Calculated properties

When NbRuMo2 (F-43m) is calculated with HSE, the density of states within about 0.2 eV of the Fermi energy is 0.711 states/eV per atom, the Hill-averaged shear modulus G<sub>H</sub> is 115.1 GPa, the Young's modulus E in the Hill approximation is 303.0 GPa, the C<sub>11</sub> is 458.3 GPa, the C<sub>12</sub> is 183.7 GPa and the C<sub>44</sub> is 102.3 GPa.

When Pt6Te3Se (R3) is calculated with rev-vdW-DF2 (remark: doubtful), the density of states within about 0.2 eV of the Fermi energy is 0.343 states/eV per atom.

When TaMo4 (I4/m) (+1.2% biaxial strain in the (001) plane) is calculated with GGA-PBEsol, the density of states within about 0.2 eV of the Fermi energy is 0.495 states/eV per atom, the E<sub>strain</sub> is 7.436 meV/atom and the average in-plane stress (tensile positive) is 6.080 GPa.

When Mg<sub>6</sub>Ir<sub>2</sub>Cu (P-3m1) is calculated with HSEsol, the density of states within about 0.2 eV of the Fermi energy is 0.356 states/eV per atom.

When CsCl-type ruthenium aluminide (uniaxial strain ∥ [001]: -3.6%, transverse dimensions constant) is calculated with GGA-PBEsol, the density of states within about 0.2 eV of the Fermi energy is 0.730 states/eV per atom, the average Fermi velocity is 5.938 10⁵ m/s, the isotropically averaged Drude plasma energy is 8.154 eV, the in-plane Drude plasma frequency is 8.100 eV, the c-axis Drude plasma frequency is 8.261 eV and the mean ρ<sub>0</sub> × λ over crystal directions is 5.390 10⁻¹⁶ Ω m².

When CoIn4 (Pm-3m) is calculated with HSEsol, the density of states within about 0.2 eV of the Fermi energy is 0.313 states/eV per atom.

We ran r²SCAN on Ga<sub>4</sub>SSe<sub>3</sub>Te<sub>2</sub> (R3m) and found that its density of states within about 0.2 eV of the Fermi energy is 0.244 states/eV per atom.

We ran WC on MgYSiGe<sub>2</sub> (P3m1) (constrained to the MgYGaGe<sub>2</sub> lattice) and found that its density of states within about 0.2 eV of the Fermi energy is 0.466 states/eV per atom.

We ran AM05 on Sn<sub>3</sub>Se<sub>4</sub> (C2/m) and found that its density of states within about 0.2 eV of the Fermi energy is 0.399 states/eV per atom.

We ran HSEsol on PdV (Pm-3m) and found that its density of states within about 0.2 eV of the Fermi energy is 0.706 states/eV per atom and its largest single-site spin moment (m<sub>max</sub>) is 2.403 μB.

When RhIn<sub>2</sub> (Fm-3m) (constrained to the AuIn<sub>2</sub> lattice) is calculated with DFT-LDA, the density of states within about 0.2 eV of the Fermi energy is 0.564 states/eV per atom and the average Fermi velocity is 7.804 10⁵ m/s.

When Ti<sub>2</sub>Cu<sub>4</sub>Ni<sub>2</sub>B (I4/mmm) is calculated with GGA-PBEsol, the density of states within about 0.2 eV of the Fermi energy is 1.147 states/eV per atom.

We ran vdW-DF on TaTi<sub>3</sub>C<sub>2</sub>N<sub>2</sub> (I4/mmm) and found that its density of states within about 0.2 eV of the Fermi energy is 0.383 states/eV per atom.

When ordered InAs<sub>0.25</sub>P<sub>0.75</sub> (Pm-3m) (uniaxial strain ∥ [110]: +2%, transverse dimensions constant) is calculated with OFR2, the density of states within about 0.2 eV of the Fermi energy is 0.592 states/eV per atom, the E<sub>strain</sub> is 3.095 meV/atom and the uniaxial stress σ (positive in tension) is 2.451 GPa.

When Ge<sub>2</sub>C (I-4m2) (constrained to the Si<sub>2</sub>C lattice) is calculated with GGA-PBEsol, the density of states within about 0.2 eV of the Fermi energy is 0.189 states/eV per atom.

We ran SG4 on TiZrW<sub>2</sub>N<sub>4</sub> (Amm2) and found that its density of states within about 0.2 eV of the Fermi energy is 0.175 states/eV per atom.

We ran r²SCAN on Mo<sub>7</sub>Al (Cmmm) and found that its density of states within about 0.2 eV of the Fermi energy is 0.725 states/eV per atom.

When Ru<sub>3</sub>Pt (Pm-3m) is calculated with MS-B86bl, the density of states within about 0.2 eV of the Fermi energy is 0.939 states/eV per atom and the average Fermi velocity is 6.282 10⁵ m/s.

We ran r²SCAN on BaZn<sub>3</sub>Al<sub>4</sub> (P4/mmm) and found that its density of states within about 0.2 eV of the Fermi energy is 0.317 states/eV per atom.

When W<sub>5</sub>Ta<sub>4</sub> (C2/m) (constrained to the W<sub>5</sub>Mo<sub>4</sub> lattice) is calculated with HSE, the density of states within about 0.2 eV of the Fermi energy is 0.442 states/eV per atom.

When ordered ScTe<sub>0.5</sub>S<sub>0.5</sub> (R3m) ((11-20) in-plane biaxial strain of +2%) is calculated with DFT-LDA (remark: doubtful: the average over energy may be far from the value at the Fermi level itself, and can even change the other way), the density of states within about 0.2 eV of the Fermi energy is 0.203 states/eV per atom.

When ZrTiZn2Si4 (P4mm) is calculated with BLYP, the density of states within about 0.2 eV of the Fermi energy is 0.366 states/eV per atom.

When Lu<sub>4</sub>SnC<sub>2</sub>P (P-6m2) is calculated with r²SCAN, the density of states within about 0.2 eV of the Fermi energy is 0.248 states/eV per atom, the Hill-averaged shear modulus G<sub>H</sub> is 60.13 GPa, the Young's modulus E in the Hill approximation is 148.3 GPa, the C<sub>11</sub> is 168.5 GPa, the C<sub>12</sub> is 69.73 GPa and the C<sub>13</sub> is 39.31 GPa.

When VAu (P2<sub>1</sub>/m) is calculated with optB88-vdW, the density of states within about 0.2 eV of the Fermi energy is 0.958 states/eV per atom and the average Fermi velocity is 3.158 10⁵ m/s.